{"compound": "transition state for the gas-phase protolysis reaction Al(CH3)2Cl + H2O2 → Al(CH3)(OOH)Cl + CH4", "system": "on the singlet potential energy surface", "method": "ωB97X-D3(BJ)", "distance between the H and C atoms of the bond being made [Å]": 1.49, "Mayer bond index for the forming H-C bond": 0.36}